1. calcite-type FeBO3 (R-3c): r²SCAN+U (remark: with HSE06's ε∞) highest Γ-point phonon frequency including LO-TO splitting 1377 cm^-1